Computed values

## monoclinic BiVO$_{4}$ (110) deposited on orthorhombic K$_{2}$S$_{3}$ (110), lattice match 2
r2SCAN+rVV10 with HSE06 band edges results
valence offset (film less substrate): -1.98 eV
conduction offset (film less substrate): -1.21 eV